Formula  Symmetry  System  Functional  Remark  Result
decomposition of chemisorbed or physisorbed Ti(NH3)Br to surface-bound Ti(NH2)Br and H on N/Ti-terminated TiN(100)  -  -  RPBE//rev-vdW-DF2  this method puts whole depositions too far uphill  reaction energy (each species adsorbed separately) -0.64 eV
a-Ta2O5 (4.7 OH/nm²)  -  MoOF4 adsorbed, 1.27 nm² cell  r²SCAN+rVV10  includes a surface proton's move; one patch of a glass that a learned potential made; the slab has a lower form  shortest distance from the molecule's Mo to the surface's O 1.85 Å; shortest distance from the molecule's F to the surface's H 1.41 Å; elongation of the molecule's most stretched Mo-F bond on adsorption 15 %; net Bader charge of the adsorbed molecule -0.46 e
hcp-Ti symmetric tilt GB, GB plane (10-14), tilt axis [1-210]  -  -  RPBE  the same calculation in r2SCAN missed its lab check; may depend on the cell's size  grain boundary energy 0.710 J/m²
amorphous In-Ga-Zn oxide (In:Ga:Zn = 3:1:1)  -  Ga atom (bonded to 4 O; 3.08 Å from the defect) at interstitial H (charge +1; as a hydroxyl; nearest metals In at 2.4 Å, In at 2.5 Å, In at 2.6 Å, Ga at 3.1 Å and In at 3.1 Å)  r²SCAN  not checked against measurements; a learned potential made the glass; without the cell's charged background, about 0.2 eV higher per unit of positive charge; with the core hole its sign may differ  initial-state Ga 1s binding-energy shift (relative to its element's mean in the defect-free film) 0.15 eV; initial-state Ga 1s binding-energy shift (relative to the same atom without the defect) 0.04 eV
tungstenite (tungsten disulphide)  No. 194  strontium-for-tungsten substitution (Sr_W)  r²SCAN+rVV10 with HSE06 band edges  a further charge may be stable; a lower state may be missing  lowest stable charge -2 e
a-Si2N2O (NH2: 1.7 nm⁻², OH: 3.4 nm⁻², NH: 3.4 nm⁻²)  -  reaction N-H* + SiH3Me → N-SiH2Me* + H2 (SiH3Me = methylsilane), 1.18 nm² cell  rev-vdW-DF2//r²SCAN+rVV10  r2SCAN+rVV10 missed its lab check on barriers; its edge-sharing tetrahedra may be unusually reactive; one patch of a glass that a learned potential made; the slab has a lower form  activation barrier (from the adsorbed state) 1.45 eV; transition-state energy (relative to the separated reactants) 1.10 eV
ZrCp(NMe2)3 adsorbed on bare anatase TiO2(101)  -  coverage 0.52 per nm², intact  rev-vdW-DF2//r²SCAN+rVV10  not checked against measurements  adsorption energy (negative if bound) -1.24 eV
isolated Si⁰–Mo⁰ atom pair  -  lowest electronic state found, relative to the separate atoms  scalar-relativistic ωB97M-V  not checked against measurements  interaction energy (0.2 Å apart) 10746.1 eV; interaction energy (0.25 Å apart) 6584.4 eV; interaction energy (0.3 Å apart) 4300.8 eV; interaction energy (0.35 Å apart) 2974.7 eV; interaction energy (0.4 Å apart) 2144.5 eV; interaction energy (0.45 Å apart) 1552.5 eV
amorphous InGaZnO_x (In/Ga/Zn molar ratio 3/2/1)  -  O atom (bonded to 3 In and 1 Ga; to 2 In and 1 Ga without the defect; 2.51 Å from the defect) at interstitial H (charge -1; as H on metal; nearest metals In at 1.9 Å, In at 2.0 Å, Ga at 2.8 Å, Ga at 3.0 Å and In at 3.5 Å)  r²SCAN  not checked against measurements; a learned potential made the glass; the structure isn't a minimum in HSE06; usually not the lowest form at this charge; without the cell's charged background, about 0.2 eV higher per unit of positive charge; with the core hole its sign may differ  initial-state O 1s binding-energy shift (relative to its element's mean in the defect-free film) 0.22 eV; initial-state O 1s binding-energy shift (relative to the same atom without the defect) 0.03 eV
the first transition state in the aqueous cleavage of the Si-O bond of SiF3-OPO(OH)2 (a cluster model of phosphosilicate glass) by HF with H3O⁺  -  3 further explicit waters, etchant at 1 mol/L, its parts already together, associative path; at this point: Si-F forms and H transfer  B3LYP-D4/C-PCM  -  Si-O distance (bond to the leaving group) 1.618 Å; magnitude of the imaginary frequency 163 cm-1; Si-F distance (forming bond) 2.412 Å; angle between the forming bond and the bond to the leaving group 79 degrees
aqueous cleavage of the Ge-O bond of GeF3-OSiH3 (a cluster model of SiGe's oxide) by H2O2 (keeping its O-O bond)  -  3 further explicit waters, etchant at 1 mol/L, associative path  LC-ωPBE-D3(BJ)/SMD//B3LYP-D4  this method missed its lab check; the change with temperature is unreliable  log10 of the Eyring rate per bond in s⁻¹ (80 °C, 1 mol/L of etchant) 5.3
amorphous InGaZnO_x (In/Ga/Zn molar ratio 5/1/3)  -  In atom (bonded to 6 O; 3.30 Å from the defect) at an O vacancy holding one H (charge +1; as H on metal; the missing O was bonded to 3 In and 1 Zn; nearest metals Zn at 1.6 Å, In at 2.1 Å, In at 2.6 Å, Zn at 3.0 Å and In at 3.0 Å)  LAK on r²SCAN geometries  such values missed their lab check, which had only other elements; a learned potential made the glass  quadrupole coupling C_Q of ¹¹⁵In -99 MHz
hydroxylated wurtzite ZnO(0001) (5.6 bridging OH/nm²)  -  O atom (in C5H7O2; bonded to C, and to Zn of the surface; one of 2 alike) of reacted acetylacetone (enol) (split into C5H7O2 (on Zn) and H (on O)), coverage 0.92 per nm²  HSE06 ΔSCF on r²SCAN+rVV10 geometries  not checked against measurements; the slab has an unscreened polarization field; other products may be lower  core-level O 1s binding-energy shift (relative to O bonded to C in gaseous Hacac) -2.27 eV
trimethylgallium adsorbed on an adsorbate-free Ni(111) surface  -  coverage 1.20 per nm², reacted: split into GaCH3 (on Ni) and 2 × CH3 (on Ni), 2 Ga-C bonds opened  r²SCAN+rVV10  this method missed its lab check  reactive adsorption energy from the gas (negative if exothermic) -2.73 eV
H-terminated Si(100)-(2×1), one H per dimer atom  -  etch step (*Si)2(*SiH)SiH + HBr(g) → (*Si)2SiHBr + *SiH2 (HBr breaking the Si-Si dimer bond), 1.18 nm² cell  ωB97M-V//r²SCAN+rVV10  not checked against measurements  adsorption energy before reaction (negative if bound) -0.16 eV; reaction energy (from the separated reactants to the product) -1.05 eV
Ru(CO)5 adsorbed on the (100) facet of RuAl with Al as the terminating layer  -  -  rev-vdW-DF2  this method missed its lab check on binding energies  harmonic free energy of adsorption at 10 Pa (200 °C) -0.66 eV; harmonic free energy of adsorption at 10 Pa (300 °C) -0.33 eV; harmonic free energy of adsorption at 10 Pa (400 °C) -0.01 eV